| compound | space group | functional | heat of formation [eV atom⁻¹] |
|---|---|---|---|
| RaRu2B2 (radium ruthenium boride) | No. 139 | r²SCAN | -0.3 |
| Li2In3 | P4/mmm | PBEsol | -0.2 |